According to DFT-PBEsol, the ruthenium(30-32) surface (P63/mmc, hexagonal) (vicinal, unreconstructed, terrace plane: (10-11), terrace termination: short d_12, edge termination: 2nd lowest PBEsol energy, min. CN: 6 (Ru)) (remark: not checked against measurements) has a work function of 4.8 eV. As measured, Ru (hcp, P63/mmc) has a work function of 4.52 eV (photoelectric). At the DFT-PBEsol level, the (9 9 -1) face of copper (Fm-3m, cubic) (stepped surface with (110) terraces, unreconstructed) (remark: not checked against measurements) shows a work function of 4.5 eV.